Calculations on a neutral indium-on-arsenic antisite in In2NAs (space group R3m, #160) (28 atoms per supercell, pure elements as reference) with vdW-DF-cx (remark: doubtful: it includes the strain energy of another functional's geometry) yield an energy of formation of 0.57 eV.

With PBE, we obtain for a 2D form of Ti2Cl3Br3 a largest on-site spin moment of 0.794 μ_B.

Calculations on the (11-20) facet of hexagonal MoP (8.0 Å thin film) with PBEsol yield an average nearest-neighbor distance of 2.401 angstrom, a slab thickness d between the centres of the outermost atoms of 6.670 angstrom and a closest atom–atom distance of 2.370 angstrom.

Calculations on a neutral phosphorus self-interstitial in Al3InP4 (space group P-43m, #215) (32 atoms per supercell, pure elements as reference) with MACE-MPA-0 (machine-learned potential) yield an energy of formation of 2.75 eV.

Calculations on Al3GaSb4 (space group P-43m, #215) with PET-OMAD-S (machine-learned potential) yield an isotropic shear modulus μ (Hill approximation) of 28.60 GPa, an aggregate Young's modulus Y (VRH) of 71.37 GPa, an elastic stiffness c11 of 73.23 GPa, an elastic stiffness c12 of 34.07 GPa and an elastic stiffness c44 of 36.87 GPa.

Calculations on the neutral oxygen vacancy (site 4 of 4) in Ba3HfNb2O9 (space group P4/mmm, #123) (30-atom supercell) with PBEsol yield a DOS within ~0.4 eV of E_F of 0.317 states/eV per atom.

Calculations on Si3As4 (space group P-43m, #215) with r2SCAN yield an aggregate compressional wave velocity V_P of 5.501 km/s, an aggregate shear-wave velocity V_S of 3.308 km/s and a Debye temperature from elastic constants of 391.0 K.

Calculations on indium incorporated on the cadmium sublattice (site 2 of 2) in Cd2MnS3 (space group P3m1, #156) (5.56% In-doped) with PBE (remark: not the ground state; doubtful: the moment doesn't fit the electron count, so bands are partly filled on this k-mesh) yield a calculated energy separation between the highest filled and lowest empty states of 0.000 eV.

Calculations on Mg2SnSiN4 (space group I-4) with PBE yield an electron effective mass m* of 0.26 m_0.

With r2SCAN, we obtain for the (110) facet of L10 CoNi (space group P4/mmm, #123) (5.1 Å thin film) a net magnetic moment μ of 1.32 μB/atom.

Calculations on a 2D form of In4TeSeS2 (space group Pm, #6) (2-layer) with r²SCAN+D4 (remark: doubtful) yield a CBM depth below vacuum of 4.15 eV.

Calculations on the (111) facet of vacancy-ordered double perovskite Cs2TeCl6 (space group Fm-3m, #225) (18.7 Å thin film) with r2SCAN yield a VBM depth below vacuum of 6.31 eV.

With LDA, we obtain for a sheet of alpha-PtO2 (space group P-3m1) (4 layers) a VBM depth below vacuum of 7.19 eV.

With PBE+D3, we obtain for the (11-20) facet of 2H-GaAs (6.0 Å thin film) (remark: doubtful: it includes the strain energy of another functional's geometry) a surface energy per unit area of 0.71 J/m2. Experimentally, GaAs (F-43m) has a surface energy of 0.76 J/m² ((110) face, fracture surface energy).

Calculations on Li3In2CoO6 (space group C2/m, #12) with PBE+U yield a highest phonon frequency at q = 0 for the cell used in the calculation of 523.6 cm⁻¹ and a mixing energy relative to LiCoO2 and LiInO2 in the R-3m structure of 29.01 meV per atom.

With PBE+rVV10L, we obtain for As2Se3 (space group C2/m, #12) a calculated bandgap of 0.50 eV. In the lab, As2Se3 (amorphous) shows an optical gap of 1.75 eV (approximate).